Computed values

Formula; Case; Theory; Remark; Fermi level, counted upwards from the conduction band minimum, at which the ion takes two electrons and parts into a neutral O vacancy and a distant ion (charge +1) [eV]
F on O's site in amorphous Ga-Zn oxide (Ga:Zn = 1:5); at an O site originally bonded to Ga at 1.82 Å, Zn at 1.96 Å, Zn at 2.02 Å, Zn at 2.38 Å; DD-PBE0; "a learned potential made the glass; not checked against measurements; one site in one model"; -0.30
one F atom replacing one O atom in amorphous In-Ga-Zn oxide (In:Ga:Zn atomic ratio 2:1:1); O site originally coordinated by three In atoms at 2.02, 2.06 and 2.12 Å; DFT (r2SCAN); "a learned potential made the glass; not checked against measurements; one site in one model"; 0.70
fluorine substituting for oxygen in amorphous gallium zinc oxide with Ga:Zn = 5:1; O site originally coordinated by three Ga atoms at 1.84, 1.92 and 1.96 Å; HISS; "a learned potential made the glass; not checked against measurements; one site in one model"; 0.03
one F atom replacing one O atom in amorphous In-Ga-Zn oxide (In:Ga:Zn atomic ratio 2:3:1); on O site, pre-defect bond distances to Ga/In/In = 1.83/2.01/2.33 Å; HISS; "a learned potential made the glass; not checked against measurements; one site in one model"; -0.45
F_O in low-density a-InGaZnO4 (5.53 g/cm³); on O site, pre-defect bond distances to Ga/Zn/Zn = 1.85/1.87/1.97 Å; DFT (r2SCAN); "a learned potential made the glass; not checked against measurements; one site in one model; may include the glass's own relaxation"; 0.94
chlorine substituting for oxygen in amorphous indium gallium oxide with In:Ga = 1:5; O site originally coordinated by three Ga atoms at 1.84, 1.84 and 1.92 Å; hybrid DFT (HSE06); "a learned potential made the glass; not checked against measurements; one site in one model; includes a lasting rearrangement of the glass"; 0.32
chlorine substituting for oxygen in amorphous gallium zinc oxide with Ga:Zn = 1:1; on a fourfold-coordinated O site with Ga (1.92, 1.96 Å) and Zn (2.00, 2.21 Å) neighbors in the defect-free host; DD-PBE0; "a learned potential made the glass; not checked against measurements; one site in one model"; 0.25
one F atom replacing one O atom in amorphous In-Ga-Zn oxide (In:Ga:Zn atomic ratio 4:2:3); O site originally coordinated by three In atoms at 2.05, 2.10 and 2.11 Å; hybrid DFT (HSE06); "a learned potential made the glass; not checked against measurements; one site in one model"; 0.52